Calculated properties

* baddeleyite-type hafnia, N interstitial defect (N_{i}), total magnetic moment 0 μB for q = +3 and 1 μB for q = +2: DD-r2SCAN (remark: such values missed their lab check) emission width at 0 K (electron capture at charge +3) 0.62 eV
* wurtzite gallium(III) nitride (#186), H–vacancy defect pair (H_{i}–V_{Ga}), total magnetic moment 1 μB for q = +1 and 2 μB for q = 0: r²SCAN (remark: the spin is unsure; may be a broken-symmetry spin state; such values missed their lab check) emission width at 0 K (electron capture at charge +1) 0.33 eV
* 4H-SiC (P63mc), Cd on Si's site, on the hexagonal site of Si, net spin 2 μB at charge 0 and 1 μB at charge -1: HSE06 (remark: such values missed their lab check) emission width at 0 K (hole capture at charge -1) 0.33 eV
* wurtzite aluminum nitride (#186), Al monovacancy (VAl), total magnetic moment 2 μB for q = -1 and 1 μB for q = -2: DD-r2SCAN (remark: such values missed their lab check) emission width at 0 K (electron capture at charge -1) 0.55 eV, emission width at 0 K (hole capture at charge -2) 0.53 eV